Calculated properties

| Compound | Space group | System | Method | Remark | Result |
|---|---|---|---|---|---|
| Mn₇Pd₉ intermetallic | I4/mmm, no. 139 | (110) facet, Mn₃Pd termination above 4 Pd | r2SCAN meta-GGA | - | electron work function 3.78 eV |
| Sr₃Sc₂O₆ (strontium scandium oxide) | I4/mmm, no. 139 | oxygen vacancy, 8g site at (0, 0.5, 0.08) | r2SCAN with HSE06 band edges | further charges may be stable | full width at half maximum of the emission band at 300 K for hole capture at charge +1 0.67 eV |